DFT results

AuAgCu2 (I4/mmm) was studied in PET-MAD-S 1.6 (machine-learned potential), where its frequency of the lowest Γ-point optical mode (negative values denote imaginary frequencies) equals 92.41 1/cm.